DFT results

At the PBE+D3(BJ) level, an isolated sheet of titanium(IV) sulfide (2L, θ = 180°, S atop Ti) shows a work function Φ of 5.77 eV.
At the DFT-LDA level, an isolated sheet of tantalum diselenide (two stacked monolayers, same orientation, selenium over hollow sites) shows a work function Φ of 5.68 eV.
At the rev-vdW-DF2 level, a sheet of TaS2 (two layers, parallel, S over S) shows a work function Φ of 6.16 eV.
According to DFT-LDA, an isolated sheet of NbSeTe (2L, θ = 180°, Se atop Te) (remark: doubtful) has a work function Φ of 5.32 eV.
At the optB88-vdW level, an isolated sheet of MoSTe (2L, θ = 180°, S atop Mo) (remark: doubtful) shows a work function Φ of 3.63 eV.
At the r²SCAN+rVV10 level, an isolated sheet of niobium disulphide (2L, θ = 180°, S-over-hollow registry) shows a work function Φ of 6.27 eV.
At the HSE06 hybrid DFT level, an isolated sheet of GeSb₂S₄ (two monolayers stacked with a 180° twist, sulfur above sulfur) (remark: doubtful) shows a work function Φ of 6.35 eV.
At the HSE06 hybrid DFT level, a sheet of GeSb2Se4 (two layers, turned 180°, Se over Se) (remark: doubtful: the step to a band edge, which was taken from another method's bands, may not hold here) shows a work function Φ of 5.91 eV.